We ran rev-vdW-DF2 on AlH adsorbed on Al/Cu-terminated θ-CuAl2(101) and found that its shortest bond from adsorbate Al to surface Cu is 2.52 Å, its shortest bond from adsorbate Al to surface Al is 2.77 Å and its Al-H bond length within the adsorbate is 1.60 Å.